Computed values

NaCl-type magnesium selenide, at 3 GPa by r2SCAN (remark: without LO-TO splitting) -> maximum zone-center phonon frequency (no LO-TO splitting) 208 cm-1
trigonal Ga1 In1 N3 Sc1 (space group P3m1, #156), +1.5% uniaxial strain along [0001] by PBE0 -> calculated minimum direct band gap 3.419 eV
CaZrN2 (space group R-3m), at 8 GPa by r2SCAN -> volume strain ε_V -4.100 %
trigonal F6 In1 Mo1 Zn1 (space group P312, #149) by r2SCAN+rVV10 -> E_f -2.37 eV per atom
orthorhombic Ga1 In1 S2 Se1 (space group Cmc21, #36) by r2SCAN+rVV10 -> volume per atom 23.3 A^3/atom
tetragonal Au1 Li1 Pt1 Ti1 (space group I-4m2, #119) by PET-MAD-S 1.6 (machine-learned potential) -> volume per atom 15.2 A^3/atom
tetragonal Al4 Hg3 In1 Zn4 (space group I4mm, #107) by PBEsol -> E_f 0.06 eV per atom
orthorhombic sodium hydrogen selenide (space group Amm2, #38) by AK13 -> calculated band gap E_g 4.27 eV